formula	symmetry	functional	speed of sound (longitudinal, polycrystalline) [km s⁻¹]	shear sound speed (polycrystalline) [km s⁻¹]	Debye temperature from elastic constants [K]
cubic AgCdIrH6	F-43m	PET-MAD-S 1.6 (machine-learned potential)	3.563	1.540	248.7